Calculated properties

r2SCAN + a Boltzmann size-effect model gives orthorhombic Mo₂CoB₂ (Immm, orthorhombic) ((011) top surface, current along [100], single crystal with fully diffuse surfaces) (remark: not checked against measurements; its bulk resistivity comes from a calculation that missed its lab check) a square-wire resistivity at 295 K (5 nm wide) of 40.4 μΩ cm, a square-wire resistivity at 295 K (10 nm wide) of 30.2 μΩ cm and a square-wire resistivity at 295 K (20 nm wide) of 25.1 μΩ cm.